Computed values

NbPt4 [I4/m, tetragonal]; PET-OMat-S (machine-learned potential); shear modulus (VRH average) 83.92 GPa; isotropic Young's modulus in the Voigt–Reuss–Hill (VRH) scheme 226.0 GPa; elastic stiffness coefficient c11 339.4 GPa; elastic stiffness coefficient c12 181.9 GPa; elastic stiffness coefficient c13 210.7 GPa; elastic stiffness coefficient c33 324.5 GPa
Al2Au4ScTi [P4/mmm, tetragonal]; DFT-LDA; DOS within ~0.2 eV of EF 0.331 states/eV per atom
Ga4P3As [P3m1]; DFT (PBEsol); minimum optical phonon frequency ω_min at the Γ point (imaginary modes negative) 54.67 cm^-1; average κL at 300 K 43.46 W/(m·K); phonon thermal conductivity κph in the plane normal to c at 300 K 47.40 W/(m·K); phonon thermal conductivity along the c-axis at 300 K 35.57 W/(m·K); lattice thermal conductivity (κxx + κyy + κzz)/3 at 300 K with one isotope per element 45.16 W/(m·K)
Mg2TiZn6 [P6/mmm, hexagonal]; DFT (PBEsol); atomic volume 15.5 Å3/atom
Al3Ga3S3Se2Te [P31m, trigonal], (0001) biaxial strain, ε = +2%; r2SCAN+D3(BJ) (remark: without LO-TO splitting); highest Γ-point phonon frequency 412 cm^-1
LaPt2TiZn [I-4m2, tetragonal], (100) biaxial strain, ε = +1.5%; DFT-LDA; DOS within ~0.2 eV of EF 1.066 states/eV per atom
MnGaGe [P4/nmm], -2.4% uniaxial strain along [100]; r2SCAN meta-GGA (remark: doubtful); strain energy per atom 2.094 meV atom⁻¹
HgPb2SnTe4 [P4mm, tetragonal]; PET-OMat-S (machine-learned potential) (remark: without LO-TO splitting); highest Γ-point phonon frequency 112 cm^-1
AuBiCsRb [Ama2, orthorhombic]; DD-r2SCANH; calculated minimum direct band gap 1.703 eV
AuBi4In3 [I-42m, tetragonal], fixed In3AuSb4 cell; r2SCAN meta-GGA; DOS within ~0.2 eV of EF 0.453 states/eV per atom
AlF6Sb [R-3, rhombohedral]; vdW-DF2 (remark: without LO-TO splitting); highest Γ-point phonon frequency 530 cm^-1
CaPb4S3Se2 [C2/m, monoclinic]; PET-OMat-S (machine-learned potential); atomic volume 27.7 Å3/atom
CuHfLi3Zn [R3m, rhombohedral]; N12; DOS within ~0.2 eV of EF 0.263 states/eV per atom
Ag2PAsO6 [P-1]; HISS; calculated minimum direct band gap 3.359 eV
TaTiZn2 [P4/mmm, tetragonal]; r2SCAN+rVV10; ΔHf -0.15 eV per atom
Mg3N3W [Cmcm, orthorhombic]; r2SCAN+rVV10; calculated energy band gap 0.00 eV
Sr2Zn3Ge [R-3m]; rMS-RPBEl (remark: doubtful: it includes the strain energy of another functional's geometry); ΔHf -0.20 eV per atom
GaIn4Sb5 [Imm2, orthorhombic], (001) biaxial strain, ε = +2.4%; r2SCAN meta-GGA; strain energy per atom 7.444 meV atom⁻¹; average in-plane stress (tensile positive) 1.444 GPa
FrLuSe2 [R-3m, rhombohedral]; DFT (PBEsol); atomic volume 30.8 Å3/atom
Be2Se5Zn3 [R3m, rhombohedral]; HSE06 hybrid DFT; calculated minimum direct band gap 3.066 eV
CuGa2Pd4Y [P4/mmm, tetragonal]; PET-OMAD-S (machine-learned potential); compression modulus 136 GPa
N2SrZr [R-3m, rhombohedral], +3.6% (0001) biaxial strain, out-of-plane dimension fixed; vdW-DF2; calculated energy band gap 0.54 eV
AgAuPdSn2 [P3m1, trigonal], fixed PdAuCuSn2 cell; r2SCAN meta-GGA; calculated energy band gap 0.00 eV
CuGaHg2Te4 [I-42m, tetragonal]; TASK; CBM effective mass 0.04 mₑ